aniline adsorbed on bare monoclinic HfO2(-111), undissociated, 0.76 molecules/nm²; r2SCAN+rVV10; shortest bond from adsorbate N to surface Hf: 2.44 Å; shortest hydrogen bond donated by the adsorbate's N-H group, H···O distance: 2.16 Å; largest adsorption-induced change in C-N bond length: 0.046 Å; largest adsorption-induced change in N-H bond length: 0.019 Å